Crystal & Space group & System & Functional & Remark & Result \\
\hline
Sc6GaTe2 & P-62m & neutral Va_Sc defect (12-fold site), 27-atom cell, from the pure elements & DFT-r2SCAN & doubtful: it includes the strain energy of another functional's geometry & E_form 1.33 eV \\
PtNi2 & P21/m & (010) surface plane, 4.0 Å film & MEAM (force field) & - & γ_surf 1.87 J/m2 \\
Co3Cu3Al2 & R-3m & (10-10) surface plane, 3.5 Å film & DFT-PBEsol & - & DOS near E_F (about ±0.2 eV) 0.764 states/eV per atom; spin polarization around the Fermi energy -36.62 %; largest on-site spin moment 1.418 Bohr magnetons \\
Cu3Ni & - & (111) film, about 8 Å thick & DFT-PBE & - & DOS near E_F (about ±0.2 eV) 0.513 states/eV per atom \\
WAlAs & I4mm & (110) surface, 11.6 Å film & rSCAN & - & DOS near E_F (about ±0.2 eV) 0.495 states/eV per atom \\
hcp Y & - & (11-20) surface plane, 7.2 Å film & DFT-PBE & - & DOS near E_F (about ±0.2 eV) 1.779 states/eV per atom \\
rock salt HfN & - & F_N defect, 1 in 16 & DFT-PBEsol & - & DOS near E_F (about ±0.4 eV) 0.313 states/eV per atom \\
TiNbO4 & Cmmm & - & DFT-PBE & - & volume per atom 11.3 Å3/atom \\
Au2In3Sn & R3m & (11-20) surface plane, 9.3 Å film & DFT-PBE & - & γ_surf 0.55 J/m2 \\
In2AlAs2Sb & P3m1 & (11-20) surface plane, 8.6 Å film & DFT-r2SCAN & - & nearest-neighbor distance averaged over all atoms 2.583 Å; height difference between the highest and lowest nuclei in the film 7.655 Å; shortest interatomic contact 2.458 Å \\
Ti2CN & P-3m1 & (10-10) surface plane, 10.4 Å film & DFT-PBE & - & γ_surf 2.39 J/m2 \\
TaS2 & R-3m & sheet, 4 layers & vdW-DF-cx & - & energy of cleavage 0.54 J/m2 \\